Ti on Se's site in free-standing monolayer InSe by rev-vdW-DF2 (remark: the same atoms are lower as another defect; a lower bound, as the guest's own compounds aren't counted; not checked against measurements) → formation energy when neutral (In-rich, with Ti from hcp Ti) 2.89 eV, formation energy when neutral (Se-rich, with Ti from hcp Ti) 3.78 eV
the reaction Zr(cyclo[CCHCHCHCH])Cl3* → ZrCl3* + cyclo[CCHCHCHCH]* on Al-terminated D023-ZrAl3(110) by rev-vdW-DF2 (remark: this method puts whole depositions too far uphill) → reaction energy (each species adsorbed separately) 1.02 eV
NH2* → NH* + H* on the Al-terminated Ni2Al3(10-11) surface by RPBE//rev-vdW-DF2 (remark: not checked against measurements) → reaction energy (each species adsorbed separately) 0.10 eV
reaction MoH2Cp2* → MoHCp2* + H* on Mo(110) precovered with 6.8 O per nm², cell cross-section 1.75 nm^2 by harmonic transition-state theory on optB88-vdW//rev-vdW-DF2 (remark: the same calculation in rev-vdW-DF2 missed its lab check on clean surfaces' barriers; may be too fast, as any rise to the separated fragments isn't counted) → log10 of the reaction probability per collision from the gas (300 °C, if the layer doesn't block it) 0.0